DFT results

| Formula | Case | Functional | Remark | Oxygen net Bader charge per unit area [e/nm²] |
|---|---|---|---|---|
| the bcc Mo(110) / 28.4 O atoms per nm² / fcc Cu(111) junction | listed from the bottom up, matched at 11:14 surface cells, strained by up to 1.7%, each crystal's close-packed rows turned from the last one's by 4° | r²SCAN | an idealized interface | -30.9 |